formula & case & theory & remark & spin degeneracy of the electronic ground state \\
\hline
gaseous NbF2Cl⁻ & anion of: chlorodifluoroniobium & ωB97M-V//ωB97X-D3(BJ) & a ground state's spin is unsure & 4 \\